DFT results

With mBEEF, we obtain for SrGeV2O8 [C2/m, no. 12] (remark: doubtful) a mean electron mass of 3.00 electron masses.
Calculations on LiZnPSe4 [I-4] with PBEsol yield a mean electron mass of 0.97 electron masses.
Calculations on Zn2Cd2SeTe3 [C2, no. 5] with PBEsol yield a mean electron mass of 0.07 electron masses.
Calculations on BaLi2HfSe3S [Cm] with AM05 yield a mean electron mass of 0.78 electron masses.
With r2SCAN, we obtain for K2RbSc3Se6 [Cm, no. 8] (remark: doubtful) a mean electron mass of 0.83 electron masses.
Calculations on ordered Rb0.5Li0.5Br [Immm, no. 71] with WC yield a mean electron mass of 0.37 electron masses.
With mBEEF, we obtain for ScIn2YN4 [R3m, no. 160] a mean electron mass of 0.44 electron masses.
Calculations on Pb3Zn2Te5 [R3m, no. 160] with optB88-vdW yield a mean electron mass of 0.16 electron masses.
With HLE17, we obtain for Zr2Pt2GeSi [R3m, no. 160] a mean electron mass of 1.04 electron masses.
With LAK, we obtain for CsNCO [R3m] a mean electron mass of 0.59 electron masses.
With AM05, we obtain for CdZn3Sn2O8 [R-3m, no. 166] a mean electron mass of 0.17 electron masses.
Calculations on SrCa2Sb2 [P-3m1, no. 164] with LDA yield a mean electron mass of 0.53 electron masses.
Calculations on LiMg2AlSe4 [I-4, no. 82] with PBEsol yield a mean electron mass of 0.20 electron masses.
Calculations on Cs2KCl3 [P-3m1, no. 164] with MS0 yield a mean electron mass of 0.45 electron masses.
With r²SCAN+SOC, we obtain for In3AlSb2As2 [C2, no. 5] a mean electron mass of 0.03 electron masses.
With PBEsol, we obtain for BaAl2PbO6 [R-3, no. 148] a mean electron mass of 0.47 electron masses.
Calculations on BaYO2Cl [P4mm, no. 99] with PBEsol yield a mean electron mass of 0.45 electron masses.
With PBEsol, we obtain for Cs2MoOI5 [I4mm, no. 107] (remark: not the ground state) a mean electron mass of 0.83 electron masses.
With PBEsol+D3(BJ), we obtain for InGeAsS [P3m1, no. 156] (remark: doubtful) a mean electron mass of 0.17 electron masses.
With TASK, we obtain for Cs2TaSBr5 [I4mm, no. 107] (remark: doubtful) a mean electron mass of 1.90 electron masses.
With mBJ, we obtain for NaK3ZrSe4 [P-43m, no. 215] a mean electron mass of 4.19 electron masses.
Calculations on SrCu2SiS4 [I-42m, no. 121] with AK13 yield a mean electron mass of 0.37 electron masses.
With mTASK, we obtain for ordered In0.5Al0.5Se [Cc, no. 9] a mean electron mass of 0.27 electron masses.
Calculations on NaAcSbH [P-6m2, no. 187] with HSE06 yield a mean electron mass of 0.25 electron masses.
With vdW-DF-C09, we obtain for NaBiSeTe [R3m] a mean electron mass of 0.15 electron masses.
Calculations on Rb3YCl6 [R-3, no. 148] with r2SCAN yield a mean electron mass of 0.65 electron masses.
With LDA (VWN), we obtain for ordered AlSb0.5As0.5 [P-4m2, no. 115] (superlattice with 1/1 periodicity) a mean electron mass of 0.11 electron masses.
With HSE06, we obtain for MgCdZnS3 [Cm, no. 8] a mean electron mass of 0.22 electron masses.
Calculations on Al5As3O3 [Pmm2, no. 25] with r2SCAN yield a mean electron mass of 0.25 electron masses.
Calculations on KNaAsH [P3m1, no. 156] with vdW-DF2 yield a mean electron mass of 0.17 electron masses.
Calculations on CaZn3O4 [R-3m] with r2SCAN yield a mean electron mass of 0.27 electron masses.
With BEEF-vdW, we obtain for AgGaSTe [Cc, no. 9] a mean electron mass of 0.08 electron masses.